DFT results

cryolite-type Na$_{3}$CuF$_{6}$; DFT (r2SCAN); electrons per atom (filled shells, Cu 3d) 8.7; band centre from the valence band top (filled shells, Cu 3d) -3.03 eV; electrons per atom (filled shells, F 2p) 5.7; band centre from the valence band top (filled shells, F 2p) -1.70 eV